Q: What does RPBE on r2SCAN geometries give for Cr on Mo's site in MoP (P-6m2) (rich limits set by the pure elements or spontaneous vacancies, ignoring other compounds) (remark: not checked against measurements)?
A: The heat of solution of bulk chromium at the Mo-rich limit is 0.56 eV and the heat of solution of bulk chromium at the P-rich limit is -0.70 eV.

Q: What does harmonic transition-state theory on RPBE//rev-vdW-DF2 give for the reaction Rh(acac)(cod)* → Rh(cod)* + acac* on Rh(211) precovered with 7.9 NH per nm² (1.78 nm² cell, acac: acetylacetonate, cod: 1,5-cyclooctadiene) (remark: may be too fast, as any rise to the separated fragments isn't counted; the reactant is unbound in this method, so this means little)?
A: The log10(k_f/s⁻¹) at 200 °C is -1.0, the log10(k_f/s⁻¹) at 300 °C is 1.5 and the log10(k_f/s⁻¹) at 400 °C is 3.2.

Task: estimate the DFT (LDA) result for polar orthorhombic (Pca21) Hf0.5Zr0.5O2 with Be on 3.12% of the cation sites and compensating vacancies on 1.56% of the O sites ((001) film at 0% biaxial strain, one quasi-random Zr16Hf15BeO63 cell, uniform polarization reversal through the tetragonal structure) (remark: not checked against measurements; the tetragonal structure is distorted).
Answer: energy barrier for polarization reversal 36.4 meV per formula unit, ΔE between final and initial polarization states, E_final − E_initial, with dopants kept on their original sites 15.0 meV per formula unit and P_s = ΔP/2 along the c axis 47.8 μC cm⁻²

Task: estimate the DD-PBE0 on HSE06 geometries result for the (Al(Hf)–C(O)) defect complex in ordered Hf0.5Zr0.5O2 (Pc) (polar orthorhombic phase, Hf and Zr in alternate (001) planes, charge 0, spin 1/2, on the O site with 2 Hf and 1 Zr at a mean 2.11 Å, about C1 symmetry, nucleus: O with 1 Hf at 2.03 Å and 2 Zr at 2.04 to 2.13 Å, 3.06 Å from the atom with the most spin).
Answer: a_iso(¹⁷O) -10.1 MHz, ¹⁷O anisotropic HFCC A_aniso (A∥ = A_iso + 2A_aniso) -1.97 MHz, eQV_zz/h at the ¹⁷O nucleus -0.68 MHz and spin-up minus spin-down electron count in the atom's Voronoi cell 0.017 electrons

Task: estimate the r2SCAN ΔSCF on r2SCAN+rVV10 geometries result for a Si atom (in Cl5Si2; bonded to 3 Cl and Si) of reacted Si2Cl6 (split into Cl5Si2 (on P) and Cl (on In)) on clean (110) surface of InP (adsorption density 0.68 nm⁻²) (remark: its lab check passed, but had no case like this; other products may be lower).
Answer: BE(Si 2p3/2) relative to E_vac of the surface prior to adsorption (single-line experimental calibration) 107.92 eV

Q: What does r2SCAN on HSE06 geometries give for the (Ge(Zr)–Ge(Zr)) defect complex in baddeleyite (zirconium(IV) oxide) (charge -1, spin 1/2, about C1 symmetry, nucleus: O with 1 Ge at 1.83 Å and 2 Zr at 2.11 to 2.18 Å, 1.83 Å from the atom with the most spin) (remark: this charge is never the stable one; in a test radical the isotropic part was over 25% off the all-electron value)?
A: The a_iso(¹⁷O) is -50.8 MHz and the ¹⁷O anisotropic HFCC A_aniso (A∥ = A_iso + 2A_aniso) is -11.1 MHz.

Q: What does rev-vdW-DF2 give for an ordered monolayer of the thiol C11H25NS (R-SH → RS* + ½ H2, R = 11-aminoundecyl) on clean Ta(110) single-crystal surface (4.35 molecules/nm², 1 per cell) (remark: not checked against measurements)?
A: The energy change per molecule on reaction of the gas with the uncoated surface (negative if energy is released) is -3.70 eV, the monolayer formation energy per unit area from the uncoated surface and the gas (negative if favourable) is -16.1 eV/nm² and the substrate work function before coating is 4.98 eV.

Task: estimate the ωB97M-V//r2SCAN+rVV10 result for the reaction Zr(OCH3)* + F* + CH3OH(g) → Zr(OCH3)2* + HF(g) at a top Zr atom (originally bonded to 6 F) on a-ZrF4 (surface unit cell of 1.39 nm²) (remark: not checked against measurements; one site of one small amorphous model).
Answer: energy of reaction for ligand uptake 0.22 eV

Q: What does DFT-HSE06 give for Ti on Zn's site in MgZnSe2 (P-4m2) (an ordered alloy)?
A: The shortest Ti–Se bond length, q = +2 is 2.38 angstrom, the displacement of Ti from the lattice site in charge state +2 is 0.01 angstrom, the shortest Ti–Se bond length, q = 0 is 2.57 angstrom and the displacement of Ti from the lattice site in charge state 0 is 0.00 angstrom.

Task: estimate the r2SCAN with semicore states result for an O atom (bonded to 3 Ga at 1.84 to 1.96 Å) in a-Ga2O3 (defect-free, melt-quenched sample 5) (remark: such values missed their lab check; a learned potential made the glass).
Answer: NQCC C_Q for ¹⁷O 6.05 MHz

Q: What does CCSD(T) with measured sublimation enthalpies give for the reaction NiCp2(g) + H2(g) → Ni(s) + 2 CpH(g)?
A: The enthalpy change of the reaction at 298 K is -0.12 eV.

Q: What does PW6B95-D3(BJ)//ωB97X-D3(BJ) give for the prereaction complex for the ligand exchange IrCl3(g) + SiH2I2(g) → IrCl2I(g) + SiH2ClI(g) (triplet spin state) (remark: not checked against measurements; strong spin-orbit coupling is left out)?
A: The 298 K enthalpy referenced to the isolated reactants is -120.4 kJ mol⁻¹.

Task: estimate the binary-encounter-Bethe (BEB) theory on Hartree-Fock orbitals with an ωB97M-V threshold result for gaseous Sn(OtBu)4 (name: tetrakis(tert-butoxo)tin) (remark: this method missed its lab check).
Answer: peak total electron-impact ionisation cross-section 50.4 Å²

Q: What does PBEsol on r2SCAN geometries give for Os in solid solution in nickel monoaluminide (Pm-3m) (chemical potentials bounded by the elemental phases or spontaneous vacancy formation, competing compounds not considered) (remark: the same calculation in r2SCAN missed its lab check)?
A: The equilibrium activation energy Q for diffusion via Ni vacancies in the Ni-rich limit, measured from its lowest-energy site is 4.81 eV and the equilibrium activation energy Q for diffusion via Ni vacancies in the Al-rich limit, measured from its lowest-energy site is 3.69 eV.

Task: estimate the ωB97X-D3(BJ) result for the product complex of the gas-phase ligand exchange Mo((CH3)3CN)2(N(CH3)2)2 + SiH2Cl2 → MoH((CH3)3CN)2(N(CH3)2) + SiHCl2N(CH3)2 (spin multiplicity 1).
Answer: Si-N bond distance (bond that forms during the reaction) 1.84 angstrom and Mayer bond index of the Si-N bond that the reaction creates 0.81

Task: estimate the DFT-HSE06 result for the (C(Si)–Te(Si)) defect complex in diamond cubic elemental silicon (charge +1, spin 1/2, about C3v symmetry, nucleus: Si with 4 Si at 2.35 to 2.36 Å, 8.29 Å from the atom with the most spin, mean of 3 alike) (remark: sensitive to the k-mesh).
Answer: spin-up minus spin-down electron count in the atom's Voronoi cell 0.004 electrons, s-orbital spin population in the atom's PAW sphere 0.001 electrons and l = 1 component of the spin population in the atom's PAW sphere 0.001 electrons

Task: estimate the HSE06 ΔSCF on r2SCAN+rVV10 geometries result for a Se atom (bonded to 2 H, and to Hf of the surface) of intact adsorbed H2Se on hydroxylated monoclinic HfO2 (-111) facet with 2.3 terminal OH and 2.3 μ-OH groups per nm² (adsorption density 0.76 nm⁻²) (remark: its lab check passed, but had no case like this; its calibration, in a metal, may not carry over; at best metastable, as a reacted form is lower).
Answer: BE(Se 3d5/2) relative to E_vac of the surface prior to adsorption (single-line experimental calibration) 61.62 eV

Q: What does PBEsol on r2SCAN geometries give for manganese diffusing interstitially in nickel disilicide (Fm-3m) (remark: not checked against measurements)?
A: The 3D migration barrier is 3.86 eV and the transition-state solution energy of Mn, highest saddle, vs. elemental bulk Mn is 3.84 eV.

Q: What does LAK on r2SCAN geometries give for an O atom (bonded to 1 In and 2 Ga; 3.32 Å from the defect) at an O vacancy (charge +2; the missing O was bonded to 2 In, 1 Ga and 1 Zn; nearest metals Ga at 1.6 Å, Zn at 1.9 Å, In at 2.5 Å, In at 2.7 Å and In at 3.3 Å) in non-crystalline In–Ga–Zn oxide with [In]:[Ga]:[Zn] = 2:1:2 (remark: such values missed their lab check; a learned potential made the glass; includes a lasting rearrangement of the glass)?
A: The NQCC C_Q for ¹⁷O is 5.39 MHz.

Task: estimate the DFT-r2SCAN result for the (P(N)–F(i)) defect complex in wurtzite gallium mononitride (P63mc) (charge +3, C1 symmetry, atom: the defect's P, with 2 N and 5 Ga as neighbours) (remark: the structure may be metastable in r2SCAN).
Answer: single-atom spring constant k_max along the stiffest direction with all other atoms clamped 30.4 eV/Å², on-site IFC (intermediate axis, other atoms fixed) 26.1 eV/Å² and on-site force constant along the softest direction (all other atoms fixed) 20.5 eV/Å²

Task: estimate the HISS result for a V_As carrying 2 extra H atoms near the Al2O3 interface with cation-terminated In0.5Ga0.5As(001) (2.0 Å beneath interface 1 in In0.5Ga0.5As, upper cation-terminated (001) In0.5Ga0.5As–Al2O3 interface) (remark: one site in one model; includes a wider rearrangement of the stack; the passivant doesn't stay bonded at the defect; its depth differs with its charge; not checked against measurements).
Answer: binding energy w.r.t. 2 gas-phase H atoms (positive when bound), Fermi level at the valence band edge of In0.5Ga0.5As 4.98 eV

Task: estimate the PBE0-D3(BJ)/SMD//B3LYP-D4 result for the aqueous oxidation of the Si-B bond of Si(OH)3-BH3⁻ (a cluster model of boron-doped silicon) by H2O2 (3 further explicit waters, etchant at 1 mol/L, an alternative to the lowest path found, multistep oxidation) (remark: this method missed its lab check).
Answer: Gibbs free energy barrier at 25 °C (largest rise from the reactants or any preceding minimum) 130.7 kJ mol⁻¹

Q: What does r2SCAN with semicore states give for an In atom (bonded to 6 O at 2.14 to 2.37 Å) in amorphous InZnO_x (In/Zn = 1/1) (defect-free, melt-quenched sample 6) (remark: such values missed their lab check, which had only other elements; a learned potential made the glass)?
A: The ¹¹⁵In nuclear quadrupole coupling constant (C_Q) is -135 MHz.

Task: estimate the RPBE result for diffusion of the interstitial N along the (211) twin boundary in C11b MoSi2 (remark: not checked against measurements).
Answer: migration barrier along [1-20] 0.86 eV, migration barrier along [21-5] 0.86 eV, minimum migration barrier over directions, relative to the bulk value -0.01 eV and migration barrier in the easiest direction minus the bulk's, plus the segregation energy -1.97 eV